With r2SCAN+rVV10, we obtain for Sr2La4Bi3N2 (I4/mmm) a La 5d orbital occupancy per atom of 1.8, an E$_F$-referenced center of mass of the occupied La 5d partial DOS of -2.50 eV, a La 4f orbital occupancy per atom of 0.2, an E$_F$-referenced center of mass of the occupied La 4f partial DOS of -1.96 eV, a Bi 6s orbital occupancy per atom of 1.7 and an E$_F$-referenced center of mass of the occupied Bi 6s partial DOS of -10.64 eV.